Q: What does LAK on r2SCAN geometries give for an O atom (bonded to 2 In and 1 Zn at 1.90 to 2.10 Å) in a-InGaZnO4 obtained at a quenching rate of 270 K ps⁻¹ (quenched sample no. 5, free of defects) (remark: such values missed their lab check; a learned potential made the glass; the sign means little, as η is near 1)?
A: The ¹⁷O quadrupole coupling C_Q (eQV_zz/h) is 5.24 MHz.